DFT results

Crystal & System & Method & Remark & ¹⁷O quadrupole coupling C_Q (eQV_zz/h) [MHz] \\
\hline
InGaZnO$_{4}$ quenched into the amorphous state at 3 K ps⁻¹ & O atom (bonded to 2 In and 1 Ga at 1.84 to 2.17 Å), defect-free, melt-quenched sample 1 & LAK on r²SCAN geometries & such values missed their lab check; a learned potential made the glass & 4.86 \\